Formula & System & Functional & Remark & Highest harmonic frequency of the guest (host atoms fixed) [1/cm] & 2nd highest harmonic vibrational wavenumber of the guest in the rigid glass [1/cm] & 3rd highest harmonic frequency of the guest (host atoms fixed) [1/cm] & 4th highest harmonic normal-mode frequency of the gas species with the glass network fixed [1/cm] & 5th highest harmonic normal-mode frequency of the gas species with the glass network fixed [1/cm] \\
\hline
Si30B8O72 model of borosilicate glass with four B for every 15 Si & one triplet O2 molecule, at one cell's bottleneck, in a ring of 8 Si and 8 O atoms, centred 1.98 Å from the nearest atom of the undisturbed glass, closest contact O to B 2.60 Å, at the transition state & r2SCAN+rVV10 & the glass is a bond-switching model; the search can miss sites where the gas takes an electron or reacts & 1630 & 250 & 230 & 120 & 110 \\